DFT results

With sX-LDA, we obtain for PbTe₂ [I4/mcm] a DOS within ~0.4 eV of EF of 0.101 states/eV per atom.

Calculations on AlB3P3As [Pm] with r²SCAN yield a formation energy per atom of -0.22 eV per atom.

Calculations on PtCs₂Cl₂Br₂ [Pmm2] (-3% biaxial strain in the (001) plane, other dimensions held) with PET-OMAD-S (machine-learned potential) yield a strain-induced change in total energy of 6.244 meV per atom and an average in-plane stress (tensile positive) of -0.955 GPa.

Calculations on Zn₈S₃SeTe₄ [P3m1] with r²SCAN yield a min. optical phonon freq. at Γ (imag. as negative) of 24.02 cm-1, a lattice thermal conductivity at 300 K, averaged over x, y and z of 7.887 W/mK, a κph(300 K) perpendicular to the c axis of 8.340 W/mK, a c-axis phonon thermal conductivity κph at T = 300 K of 6.982 W/mK and an average lattice thermal conductivity of the isotopically pure crystal at 300 K of 8.161 W/mK.

With r²SCAN, we obtain for CoBa₂O₃ [Immm] a formation energy per atom of -2.26 eV per atom.

Calculations on Ag₂Ca₂SeTeF₂ [P4mm] with PBEsol yield a C33 of 81.09 GPa, a C44 of 30.26 GPa, a Poisson's ratio from the Hill-averaged bulk and shear moduli of 0.306, a longitudinal sound velocity vl (polycrystalline) of 4.138 km/s, an isotropic aggregate VS of 2.190 km/s and a Debye temperature (elastic) of 273.6 K.

Calculations on CdSc3C [Pm-3m] with MACE-MPA-0 (machine-learned potential) yield a Voigt–Reuss–Hill shear modulus of 62.68 GPa, a polycrystalline Young's modulus (Hill) of 152.9 GPa, a C11 of 166.9 GPa, a C12 of 53.08 GPa, a C44 of 66.85 GPa and a Poisson's ratio from the Hill-averaged bulk and shear moduli of 0.220.

With HSE06, we obtain for Pb₃PO₄F₃ [P1] a theoretical bandgap energy of 5.08 eV.

With PET-MAD-S 1.6 (machine-learned potential), we obtain for In3GaP3As [Cm] (-2.4% biaxial strain in the (001) plane) (remark: without LO-TO splitting) a highest Γ-point phonon frequency of 363 cm-1.

Calculations on Al₂B₃P₄As [R3m] with optB88-vdW (remark: doubtful: it includes the strain energy of another functional's geometry) yield a formation energy per atom of -0.27 eV per atom.

Calculations on In₂ScRbCl₆ [R3] with HSE06 (remark: without LO-TO splitting) yield a highest Γ-point phonon frequency of 274 cm-1.

With evGW0@r2SCAN, we obtain for Al₄GaSb₅ [I4̄] a theoretical bandgap energy of 1.64 eV. Experimentally, Al0.8Ga0.2Sb (alloy, F-43m) has a band gap of 1.49 eV (300 K, cast ingot, p-type 8.6e17 to 2.8e18 cm-3, optical).

With HSE06, we obtain for TaZr3C2N2 [P-6m2] (on the lattice of TaNb3C2N2) a theoretical bandgap energy of 0.00 eV.

Calculations on PdNbTi₂ [Fm3̄m] with AM05 yield a DOS within ~0.2 eV of EF of 1.039 states/eV per atom and a Fermi-surface average of vF of 2.783 10⁵ m/s.

With HSE06, we obtain for Pb₄Se₂STe [Cm] (+1% uniaxial strain along [001]) a cell parameter a of 14.52 angstrom, a unit-cell parameter b of 4.377 angstrom, a length of lattice vector c of 7.676 angstrom, a mass density of 7.935 g/cm3, a mean NN distance of 3.041 angstrom and a min. S–1NN distance of 2.954 angstrom.

Calculations on Al₂In₃PAs₄ [R3m] with r²SCAN yield a directional harmonic mean hole mass ⟨1/mh*⟩⁻¹ of 0.169 m_0.

Calculations on CuAsO₄ [I4̄] with mTASK (remark: doubtful) yield an electron band mass of 4.35 m_0.

Calculations on Sn₂ZrBa₃O₉ [P3̄m1] with PBEsol yield a bulk modulus B0 of 156 GPa.

Calculations on Au4SnSiS6 [Cm] with SevenNet-0+D3(BJ) (machine-learned potential) yield a min. optical phonon freq. at Γ (imag. as negative) of 17.82 cm-1.

Calculations on Ta₂TiN [P4/nmm] (on the lattice of TiV2N) with r²SCAN yield a bulk resistivity at room temperature of 15.1 micro-ohm cm.

With r2SCAN+D3(BJ)-ATM+SOC, we obtain for InAl2GaAsBi3 [Pm] an average volume per atom of 30.8 Å^3/atom.

With SG4, we obtain for W₂NbTiN₄ [Amm2] a formation energy per atom of -1.00 eV per atom.

Calculations on TiCsO₆I [P312] with r²SCAN yield a theoretical bandgap energy of 2.52 eV.

With HISS, we obtain for HgZn₂Te₃ [I2₁2₁2₁] a theoretical bandgap energy of 0.78 eV.